Simulation summary

- NbTeSe4 in C2/c: r2SCAN+rVV10 (remark: doubtful: it includes the strain energy of another functional's geometry) ΔH_f -0.41 eV/atom
- Al2MoTi3 in P4/mmm: BLYP+SOC (remark: doubtful: it includes the strain energy of another functional's geometry) ΔH_f -0.33 eV/atom
- ordered Ba0.2Sr0.8O in C2/m: vdW-DF-cx ΔH_f -3.02 eV/atom
- CdGeSe2 in P4/mmm: PBEsol ΔH_f -0.36 eV/atom
- Ru2ZrSc in Fm-3m: r2SCAN ΔH_f -0.72 eV/atom
- Be4RbAs3 in P4/mmm: PBEsol ΔH_f -0.25 eV/atom
- AlInAg2S2Se2 in P1: r2SCAN ΔH_f -0.70 eV/atom
- PdNbGe in P63/mmc: SevenNet-0 (machine-learned potential) ΔH_f -0.47 eV/atom
- Cs2NaLiZn2Se4 in C222: vdW-DF2 ΔH_f -1.13 eV/atom
- Ga2AlSb2As in Imm2: PET-OMat-S (machine-learned potential) ΔH_f -0.21 eV/atom
- Al2Au3Ta in P4/mmm: SevenNet-0 (machine-learned potential) ΔH_f -0.24 eV/atom
- PdRuZr4 in P4/mmm: TM (remark: doubtful: it includes the strain energy of another functional's geometry) ΔH_f -0.43 eV/atom
- AgAu2W in P4/mmm: vdW-DF3-opt1 ΔH_f 0.19 eV/atom
- Ca2SrO3 in Immm: MACE-MPA-0+D3(BJ) (machine-learned potential) ΔH_f -2.96 eV/atom
- Sc2SSe2 in Immm: SCAN ΔH_f -2.00 eV/atom
- IrBaNaH6 in F-43m: revTPSS ΔH_f -0.47 eV/atom
- CrMgTeO6 in P312: HSE06 ΔH_f -1.68 eV/atom
- SnPdCa in P4/nmm: r2SCAN ΔH_f -0.76 eV/atom
- SnKFI2 in P21/m: MS-PBEl (remark: doubtful: it includes the strain energy of another functional's geometry) ΔH_f -1.41 eV/atom
- ZrHf3CN3 in Immm: PBEsol ΔH_f -1.71 eV/atom
- MgCdSn2P4 in I-4: r2SCAN ΔH_f -0.30 eV/atom
- Zn2Pb2MgS5 in R3m: optB86b-vdW (remark: doubtful: it includes the strain energy of another functional's geometry) ΔH_f -0.81 eV/atom
- ordered Ga0.8In0.2N in Immm: SevenNet-0 (machine-learned potential) ΔH_f 0.01 eV/atom
- ZnPb4S5 in I4: MACE-MPA-0 (machine-learned potential) ΔH_f -0.50 eV/atom
- ZnCuPt2 in Pmmm: WC ΔH_f -0.38 eV/atom
- Zn2Y2Cu2As3P in Cm: PET-MAD-S 1.6 (machine-learned potential) ΔH_f -0.84 eV/atom
- PbZn2O4 in Cmmm: SevenNet-0 (machine-learned potential) ΔH_f -1.17 eV/atom
- VZr2HfN4 in I4/mmm: HSE06 (remark: not the ground state; doubtful: it includes the strain energy of another functional's geometry) ΔH_f -1.73 eV/atom
- AlCu2Pt in Pmm2: PBEsol ΔH_f -0.44 eV/atom
- Zr2BTe in R-3m: SOGGA ΔH_f -0.82 eV/atom
- VTaSi2Sb2 in P4mm: r2SCAN ΔH_f -0.30 eV/atom
- Bi2O2Te in I4/mmm: SevenNet-0 (machine-learned potential) ΔH_f -0.95 eV/atom